Simulation summary

hydroxyl-terminated α-Al2O3(0001) at a bridging OH coverage of 15.3 nm⁻², intact adsorbed In(NMe2)3, coverage 0.73 per nm² | r2SCAN on r2SCAN+rVV10 geometries | ΔE_vac (adsorbate-covered minus adsorbate-free surface): 0.06 eV
hydroxylated bixbyite In2O3(111), with 3.4 bridging OH per nm², reacted Hf(NEtMe)4 (turned into C12H33HfN4 (with H from the slab, on O)), coverage 0.56 per nm² | r2SCAN on r2SCAN+rVV10 geometries (remark: other products may be lower) | ΔE_vac (adsorbate-covered minus adsorbate-free surface): -0.31 eV
clean MgO(100) slab, intact adsorbed ClF3, coverage 0.71 per nm² | r2SCAN on r2SCAN+rVV10 geometries (remark: at best metastable, as a reacted form is lower) | ΔE_vac (adsorbate-covered minus adsorbate-free surface): 0.99 eV
OH-terminated α-cristobalite SiO2(101) bearing 4.9 single Si–OH groups per square nanometer, adsorbed product of the step O-H* + Cu(dmap)2 → O-Cu(dmap)* + Hdmap (dmap = 1-dimethylamino-2-propoxo), coverage 0.61 per nm² | r2SCAN on r2SCAN+rVV10 geometries (remark: the product may have lower forms) | ΔE_vac (adsorbate-covered minus adsorbate-free surface): -1.02 eV
clean GaN(10-10) slab, intact adsorbed AlCl3, coverage 1.01 per nm² | r2SCAN on r2SCAN+rVV10 geometries (remark: at best metastable, as a reacted form is lower) | ΔE_vac (adsorbate-covered minus adsorbate-free surface): 0.67 eV
fluorine-passivated Si(100)-2×1 surface with a single F on every dimer atom, reacted HfCp(NMe2)3 (split into C9H17FHfN2 (with F from the slab, with no bond to the surface) and C2H6N (on Si)), coverage 0.85 per nm² | r2SCAN on r2SCAN+rVV10 geometries (remark: other products may be lower) | ΔE_vac (adsorbate-covered minus adsorbate-free surface): -1.32 eV
hydroxylated wurtzite ZnO(0001) (5.6 bridging OH/nm²), adsorbed product of the step O-ZnEt* + H2O2 → O-Zn(OEt)* + H2O (earlier: ZnEt2 binds at O-H and loses Et as C2H6), coverage 0.92 per nm² | r2SCAN on r2SCAN+rVV10 geometries (remark: the slab has an unscreened polarization field; the product may have lower forms) | ΔE_vac (adsorbate-covered minus adsorbate-free surface): 1.39 eV
hydroxylated m-HfO2(-111) with 2.3 terminal OH, 2.3 bridging OH and 2.3 H2O per nm², intact adsorbed MeOH, coverage 0.76 per nm² | r2SCAN on r2SCAN+rVV10 geometries | ΔE_vac (adsorbate-covered minus adsorbate-free surface): -0.42 eV